Simulation summary

compound  system  functional  remark  surface stress along the cell's 5.29 Å edge (positive if tensile) [N/m]  surface stress perpendicular to the cell's 5.29 Å edge (positive if tensile) [N/m]  magnitude of the shear surface stress along the cell's 5.29 Å edge [N/m]
m-ZrO2 (110) slab in vacuum (P21/c, 3 cation layers)  clean surface  r2SCAN+rVV10  not checked against measurements  -0.25  4.33  0.31